Q: What does LAK give for LiRh3 (Imm2) (remark: not checked against measurements)?
A: The Sharvin conductance per unit area through the (001) plane is 1.06 ×10¹⁵ S/m², the Sharvin conductance per unit area through the (100) plane is 1.40 ×10¹⁵ S/m², the Sharvin conductance per unit area through the (010) plane is 0.766 ×10¹⁵ S/m², the Sharvin conductance per unit area through the (110) plane is 1.38 ×10¹⁵ S/m², the Sharvin conductance per unit area through the (101) plane is 1.33 ×10¹⁵ S/m² and the Sharvin conductance per unit area through the (011) plane is 1.04 ×10¹⁵ S/m².

Q: What does LAK give for Pd2In (Pnma) (remark: not checked against measurements)?
A: The Sharvin conductance per unit area through the (001) plane is 0.672 ×10¹⁵ S/m², the Sharvin conductance per unit area through the (100) plane is 0.460 ×10¹⁵ S/m², the Sharvin conductance per unit area through the (010) plane is 0.613 ×10¹⁵ S/m², the Sharvin conductance per unit area through the (110) plane is 0.565 ×10¹⁵ S/m², the Sharvin conductance per unit area through the (101) plane is 0.513 ×10¹⁵ S/m² and the Sharvin conductance per unit area through the (011) plane is 0.667 ×10¹⁵ S/m².

Q: What does GGA-PBEsol give for Lu2Au2In (P4/mbm) (remark: not checked against measurements; the lattice has imaginary phonons at 295 K in one or more functionals)?
A: The Sharvin conductance per unit area through the (001) plane is 0.647 ×10¹⁵ S/m², the Sharvin conductance per unit area through the (100) plane is 0.320 ×10¹⁵ S/m², the Sharvin conductance per unit area through the (110) plane is 0.308 ×10¹⁵ S/m², the Sharvin conductance per unit area through the (101) plane is 0.622 ×10¹⁵ S/m², the Sharvin conductance per unit area through the (111) plane is 0.600 ×10¹⁵ S/m² and the mean ballistic G/A, averaged over all planes is 0.472 ×10¹⁵ S/m².

Task: estimate the GGA-PBEsol result for Sc3OsC4 (Immm) (remark: not checked against measurements; the lattice has imaginary phonons at 295 K in one or more functionals).
Answer: Sharvin conductance per unit area through the (001) plane 0.214 ×10¹⁵ S/m², Sharvin conductance per unit area through the (100) plane 0.322 ×10¹⁵ S/m², Sharvin conductance per unit area through the (010) plane 0.677 ×10¹⁵ S/m², Sharvin conductance per unit area through the (110) plane 0.484 ×10¹⁵ S/m², Sharvin conductance per unit area through the (101) plane 0.322 ×10¹⁵ S/m² and Sharvin conductance per unit area through the (011) plane 0.641 ×10¹⁵ S/m²

Q: What does r²SCAN give for CaCuSn (Imm2) (r2SCAN structure, axes a < c < b)?
A: The Sharvin conductance per unit area through the (111) plane is 0.347 ×10¹⁵ S/m².

Q: What does RPBE give for LiIr3 (Imm2) (remark: not checked against measurements)?
A: The Sharvin conductance per unit area through the (111) plane is 1.08 ×10¹⁵ S/m² and the mean ballistic G/A, averaged over all planes is 0.950 ×10¹⁵ S/m².